Task: estimate the DFT-LDA result for TiTa(001) surface in P4/nmm, no. 129 (19.3 Å film).
Answer: density of states within about 0.2 eV of the Fermi energy 1.711 states/eV per atom

Q: What does rVV10 give for Pt2GeSn in Pmmn?
A: The density of states within about 0.2 eV of the Fermi energy is 0.383 states/eV per atom.

Q: What does DFT (PBEsol) give for a (001) film of Ta5Mo2 (about 14 Å thick ({310} on the underlying cubic axes), with Nb for the outermost Ta)?
A: The density of states within about 0.2 eV of the Fermi energy is 0.900 states/eV per atom.

Task: estimate the DFT (PBEsol) result for Y3Au4Ga2(010) surface in C2/m, no. 12 (6.8 Å film).
Answer: density of states within about 0.2 eV of the Fermi energy 0.588 states/eV per atom